DFT results

1. monoclinic Sr₄AgAs (P2/m): HSE06+D3(BJ) bulk elastic modulus 20 GPa